First-principles data

With HSE06+D3, we obtain for Bi6TeO12 in R-3, no. 148 a calculated Eg of 3.68 eV.
With r2SCAN, we obtain for BaTe4O9 in C2/c, no. 15 a CB to CB+1 separation ΔE at the CBM k-point of 0.08 eV, a smallest energy separation to the next band among states near the valence band maximum of 0.00 eV, a smallest principal effective mass of holes of 1.24 m0, a maximum eigenvalue of the hole effective-mass tensor of 11.18 m0, a splitting between the spin-up and spin-down valence band maxima of 0.00 eV and an energy separation between the highest and second-highest valence bands at the VBM k-point of 0.11 eV.
Calculations on inverse spinel magnesium orthostannate in Imma, no. 74 (temperature: 300) with HSE06 yield a phonon thermal conductivity in the direction of highest conductivity at 300 K from HSE06 Boltzmann transport calculations of 28.16 W/mK, an orientation-averaged phonon thermal conductivity at 300 K excluding phonon-isotope scattering (BTE with the HSE06 hybrid functional) of 23.65 W/mK, a fraction of the scattering of heat-carrying phonons arising from four-phonon (4ph) processes in an HSE06 Boltzmann transport calculation at 300 K of 2.6 %, a mean free path above which phonons carry half of the heat at 300 K (Boltzmann transport, HSE06) of 128.1 nm, a phonon thermal conductivity along a at 300 K from the BTE with HSE06 force constants of 20.51 W/mK and a κph,b (300 K, HSE06 BTE) of 28.16 W/mK.
With r²SCAN+U, we obtain for NaCaMnO4 in Pnma, no. 62 an average volume per atom of 14.0 Å³/atom.
With AMSET without the carriers' screening of phonons (r²SCAN's bands fitted to HSE06's, with spin-orbit coupling), we obtain for Na2Sr3P4 in P21/c, no. 14 an AMSET hole drift mobility at T = 600 K of 3 cm²/(V s), a peak thermoelectric power factor (PF) for holes calculated with AMSET at 600 K of 2.6 μW/(cm K²), an AMSET-predicted Seebeck coefficient α at nh = 10¹⁹ cm⁻³ and T = 600 K of 429 uV/K, a maximum p-type thermoelectric figure of merit at 600 K (assumed κL) of 0.15, a hole drift mobility along the second-best axis at T = 600 K from AMSET of 5 cm²/(V s) and a Fröhlich scattering rate for holes in the pristine material at 600 K of 364.4 per ps.
With r2SCAN, we obtain for BaAlF5 in P212121 a largest principal value of the r2SCAN BTE lattice thermal conductivity tensor at 300 K of 1.90 W/mK.
With HSE06+D3, we obtain for P2Se3 (diphosphorus triselenide) in P21/c, no. 14 a calculated Eg of 2.22 eV.
With HSE06, we obtain for chromium(III) vanadate-III a calculated direct band gap of 4.13 eV, a D_calc of 4.01 g/cm^3 and an energy above the convex hull of competing phases of 12 meV per atom.